Computed values

formula  symmetry  functional  me* [m_0]
cubic LiNbFePb  F-43m, #216  r2SCAN meta-GGA  0.49